Simulation summary

We ran r²SCAN+rVV10 on PbTe2 in Pa-3, no. 205 and found that its density is 6.77 g/cm³, its energy above competing phases is 69 meV/atom and its cohesive energy is 2.96 eV/atom.

When CdB4N4 in P-6m2, no. 187 is calculated with DFT (r2SCAN), the density is 3.35 g/cm³, the energy above competing phases is 33 meV/atom, the cohesive energy is 6.19 eV/atom and the states at Fermi level is 0.04 per eV per atom.

When Dy3GaO6 in Cmc21 is calculated with hybrid DFT (HSE06) (remark: 4f levels left out), the calculated band gap is 5.33 eV.

We ran hybrid DFT (HSE06) on MgSnTe2 in P63mc and found that its calculated band gap is 0.62 eV.

When the (10-10) surface of Cd3Te2S in P31m is calculated with DFT (r2SCAN), the surface energy is 0.24 J/m2.

When CdI2-type SiS2 is calculated with HSE06, on the structure from r²SCAN+rVV10, the electronic permittivity in HSE06 is 6.03.

We ran Boltzmann equation in r²SCAN+rVV10 on CdTlRbSe3 in C2, no. 5 and found that its share of the lattice thermal conductivity that is tunnelling between modes in r2SCAN with dispersion forces at 300 K is 51 %, its ratio of the best direction's lattice thermal conductivity to the worst's at 300 K by the Boltzmann equation in r2SCAN is 1.70, its lattice thermal conductivity in its worst direction at 300 K by the Boltzmann equation in r2SCAN is 0.24 W/(m K), its mean width of the phonons, as a share of their frequency, in r2SCAN with dispersion forces at 300 K is 4.8 % and its mean lattice thermal conductivity at 300 K by the Boltzmann equation in r2SCAN is 0.35 W/(m K).

When the (010) face of TaIrCsO6 in Imma, no. 74 is calculated with DFT (r2SCAN), the ionization energy is 6.02 eV.

When Al2InSb3 in P3m1, no. 156 (carriers: holes, per-atom: 0.05) is calculated with DFT (r2SCAN), the superconducting temperature with 0.05 holes per atom in r2SCAN is 0.0 K, the superconducting temperature by anisotropic theory with 0.05 holes per atom in r2SCAN is 0.0 K, the electron-phonon coupling λ with 0.05 holes per atom in r2SCAN is 0.23 and the logarithmic mean energy of the phonons that couple with 0.05 holes per atom in r2SCAN is 11.0 meV.

When chalcopyrite ZnGeP2 (temperature: 300, mass of: Zn, mass: 9.0) is calculated with Boltzmann equation in r²SCAN, with Zn's mass set to 9, the share of the lattice thermal conductivity that is tunnelling between modes at 300 K by the Boltzmann equation in r2SCAN, with one element's mass changed is 0.33 %, the share of the heat-carrying phonons' scattering that is by four-phonon collisions at 300 K by the Boltzmann equation in r2SCAN, with one element's mass changed is 5.8 %, the free path beyond which half of the heat is carried at 300 K by the Boltzmann equation in r2SCAN, with one element's mass changed is 461.4 nm, the lattice thermal conductivity along a at 300 K by the Boltzmann equation in r2SCAN, with one element's mass changed is 50.55 W/(m K), the lattice thermal conductivity along b at 300 K by the Boltzmann equation in r2SCAN, with one element's mass changed is 50.55 W/(m K) and the lattice thermal conductivity along c at 300 K by the Boltzmann equation in r2SCAN, with one element's mass changed is 50.89 W/(m K).

When CuAsSe in Pnma, no. 62 is calculated with DFT (r2SCAN), the density is 5.62 g/cm³, the energy above competing phases is -33 meV/atom and the cohesive energy is 3.27 eV/atom. Experimentally, CuAsSe (Pbcn) has a density of 5.5 g/cm³ (single crystal, measured density).

When IrNi4Ta2 in C2/m, no. 12 is calculated with DFT (r2SCAN), the density is 14.41 g/cm³, the energy above competing phases is 63 meV/atom, the cohesive energy is 6.32 eV/atom and the states at Fermi level is 0.44 per eV per atom.